Task: estimate the r2SCAN+rVV10 on rescaled r2SCAN geometries result for the B–vacancy complex in molybdenum (Mo) in Im-3m (remark: not checked against measurements).
Answer: common logarithm of the vacancy content per matrix atom that puts half of the B in B–vacancy complexes at 100 °C -40.5, common logarithm of the vacancy content per matrix atom that puts half of the B in B–vacancy complexes at 400 °C -23.2 and common logarithm of the vacancy content per matrix atom that puts half of the B in B–vacancy complexes at 800 °C -15.2